First-principles data

* low-density a-InGaZnO4 (ρ = 5.24 g/cm³), O atom (of those within 4 Å) whose 1s level changes most at an O vacancy (charge +2): r²SCAN with a full core hole (remark: such values missed their lab check; a learned potential made the glass; some sites aren't minima in HSE06; most sites include a lasting rearrangement of the glass) O K-edge absorption centroid (528–548 eV, 1 eV broadening, calibrated to the measured ZnO peak, maximum over 35 sites) 539.06 eV, 1σ scatter in the centre of gravity of the oxygen K-edge absorption among 35 sites 0.28 eV, centre of gravity of the oxygen K-edge absorption spectrum in the range 528–548 eV (broadened by 1 eV, calibrated to the experimental ZnO peak), mean for the 3 sites with 1 Ga and 2 Zn nearest neighbours 538.64 eV, centre of gravity of the oxygen K-edge absorption spectrum in the range 528–548 eV (broadened by 1 eV, calibrated to the experimental ZnO peak), mean for the 3 sites with 2 In and 1 Ga nearest neighbours 538.31 eV, site-averaged O K-edge XANES centroid for O coordinated by 2 In + 1 Ga + 1 Zn (3 sites, range 528–548 eV, broadening 1 eV, aligned to the experimental ZnO peak) 538.37 eV, centre of gravity of the oxygen K-edge absorption spectrum in the range 528–548 eV (broadened by 1 eV, calibrated to the experimental ZnO peak), mean for the 4 sites with 2 In and 1 Zn nearest neighbours 538.29 eV
* amorphous form of Ga2O3, O atom (of those within 4 Å) whose 1s level changes most at an O vacancy (charge 0): r²SCAN with half a core hole (remark: such values missed their lab check; a learned potential made the glass; some sites include a lasting rearrangement of the glass) center of gravity of the O K-edge absorption from 528 to 548 eV (mean of 33 sites, 1 eV broadening, energy scale calibrated to the measured ZnO peak) 539.19 eV, lowest O K-edge XAS centroid among 33 sites (528–548 eV window, 1 eV broadening, aligned to the experimental peak of ZnO) 538.60 eV, O K-edge absorption centroid (528–548 eV, 1 eV broadening, calibrated to the measured ZnO peak, maximum over 33 sites) 539.60 eV, 1σ scatter in the centre of gravity of the oxygen K-edge absorption among 33 sites 0.30 eV, O K-edge NEXAFS centroid position (528 to 548 eV, broadened by 1 eV, energy axis calibrated on the experimental ZnO peak, mean of the 28 absorbing sites with a first coordination shell of 3 Ga) 539.21 eV